Within LDA on r2SCAN+rVV10 geometries, a shorted capacitor of polar (Pca21) ZrO2 (001) between Si-ended WSi2(001) electrodes (8 cation planes thick, tetragonal WSi2 strained to fit the film, abrupt single-domain model, polarization counted from cubic fluorite, polarized from bottom to top, with one O moved from the film's outermost layer into the electrode at the top interface, one per 53 Å², neutral cell) (remark: the same calculation in r2SCAN+rVV10 missed its lab check) is found to have an O transfer energy from the film into the electrode of 3.51 eV. Within r2SCAN+rVV10, a ferroelectric o-phase (Pca21) Hf0.5Zr0.5O2 (001) layer between two grounded Ag (111) contacts (8 cation planes thick, ordered alloy, fcc Ag strained to fit the film, abrupt single-domain model, polarization counted from cubic fluorite, polarized from bottom to top, with one O moved from the film's outermost layer into the electrode at the bottom interface, one per 79 Å², neutral cell) (remark: this method missed its lab check) is found to have an O transfer energy from the film into the electrode of 3.25 eV.